Simulation summary

When GaIn$_{4}$As$_{4}$P in Imm2, #44 is calculated with MACE-MPA-0 (machine-learned potential), the longitudinal sound velocity v$_{l}$ (polycrystalline) is 4.134 km s⁻¹, the transverse elastic wave velocity in the polycrystal is 2.157 km s⁻¹ and the θ$_{D}$ from elastic constants is 237.1 K.